Cs3Ag2Cl3Br2 (I4/mmm)
functional: HSE06
calculated lowest direct bandgap: 3.891 eV

Fe$_{9}$PtNi$_{2}$ (P4/mmm, no. 123)
functional: PBEsol
lattice parameter a: 3.921 Å
c lattice constant: 9.035 Å

Pd2AuCu3 (P4/mmm), (110) surface, 6.4 Å film
functional: r2SCAN+rVV10
calculated band gap: 0.00 eV

Ba2YFe3O8 (P4/mmm), F substituting for O (site 3 of 3), 6.25% F
functional: HSE06
remark: not the ground state; doubtful: the cell isn't fully relaxed
density of states within about 0.4 eV of the Fermi energy: 0.070 states/eV per atom
spin polarization near the Fermi level: -99.41 %
M$_{tot}$ per cell: 29 μ_B
maximum local spin moment: 4.137 μ_B

Au$_{3}$InSb$_{2}$(100) (I4/mmm, no. 139), 5.9 Å slab
functional: r2SCAN+SOC
calculated band gap: 0.00 eV

MgMoF5 (C2/c), neutral Mg-on-Mo antisite, 28-atom cell
functional: PBEsol
remark: not the ground state
calculated largest energy gap near the Fermi level: 2.595 eV
calculated energy of the lowest unoccupied state relative to the highest occupied state: 0.000 eV

Hf6TiC7 (R-3m), neutral C interstitial, 42-atom cell
functional: HSE06
density of states within about 0.4 eV of the Fermi energy: 0.122 states/eV per atom

PbCu$_{2}$O$_{3}$ (Cmmm, no. 65)
functional: LDA
cell volume per atom: 13.1 Å³ per atom

YPdAs2 (C2/m), neutral Y-on-Pd antisite, 32-atom cell, from the pure elements
functional: PET-OMAD-S (machine-learned potential)
ΔE$_{f}$: -1.03 eV

Fe6CoPt (P4/mmm)
functional: r²SCAN
net magnetic moment μ: 2.42 μ_B/atom

ordered In$_{0.25}$Al$_{0.75}$N (P2$_{1}$, no. 4), substitutional carbon impurity at the nitrogen site (site 1 of 4), site fraction 1/16
functional: GW (G₀W₀@r2SCAN)
calculated largest energy gap near the Fermi level: 1.979 eV
calculated energy of the lowest unoccupied state relative to the highest occupied state: 1.659 eV

HfTi$_{2}$Al$_{4}$ (I4/mmm, no. 139)
functional: r²SCAN
lattice parameter a: 6.654 Å
c lattice constant: 5.356 Å

CsScS$_{2}$ (R3m, no. 160)
functional: MGGAC
calculated lowest direct bandgap: 3.257 eV

Pt$_{3}$Ni$_{3}$Ge$_{2}$Si$_{4}$ (Pmm2, no. 25), substitutional arsenic impurity at the silicon site (site 3 of 4), site fraction 1/16
functional: PBEsol
lattice parameter a: 3.308 Å
b-axis lattice constant: 3.335 Å
c lattice constant: 14.71 Å
average distance from the impurity site to the 6 nearest atoms: 2.476 Å
relative variation of the volume per atom: 0.674 %

Y$_{2}$CuNi$_{3}$Ge$_{4}$ (P$\bar{4}$m2, no. 115), neutral vacancy on the germanium sublattice (site 2 of 3), 30-site supercell, all Δμ = 0 relative to the elemental phases
functional: PBEsol
ΔE$_{f}$: 1.94 eV

ordered HgS$_{0.25}$Te$_{0.75}$ (P$\bar{4}$m2, no. 115)
functional: LC-ωPBE
calculated largest energy gap near the Fermi level: 4.332 eV
calculated energy of the lowest unoccupied state relative to the highest occupied state: 4.332 eV

Fe9Ge (C2/m), (010) surface, 6.0 Å film
functional: PBEsol
work function φ: 4.95 eV

ZnC (P-3m1), neutral C vacancy, 36-atom cell, C-rich
functional: rVV10
remark: doubtful
ΔE$_{f}$: 5.86 eV

Pt$_{2}$Al$_{3}$ (P$\bar{3}$m1, no. 164)
functional: rMS-RPBEl
density of states within about 0.2 eV of the Fermi energy: 0.173 states/eV per atom

Hf3Ru4Al (R-3m), neutral Al-on-Hf antisite (14-fold site), 32-atom cell
functional: HSE06
density of states within about 0.4 eV of the Fermi energy: 0.341 states/eV per atom

ZrRu$_{2}$Si$_{2}$ (I4/mmm, no. 139)
functional: MS-PBEl
formation energy: -0.78 eV/atom

Ca$_{2}$PtAuN (P4/mmm, no. 123), neutral vacancy on the nitrogen sublattice, 30-site supercell, all Δμ = 0 relative to the elemental phases
functional: r²SCAN
ΔE$_{f}$: 1.28 eV

ordered In$_{0.4}$Al$_{0.6}$P(100) (C2, no. 5), 17.8 Å slab
functional: PBEsol
mean nearest-neighbour distance: 2.398 Å
slab thickness between the outermost nuclei: 16.78 Å
shortest interatomic distance d$_{min}$: 2.285 Å

TiRh$_{6}$Al$_{5}$(010) (Cmmm, no. 65), 19.0 Å slab
functional: HSE06
work function φ: 5.00 eV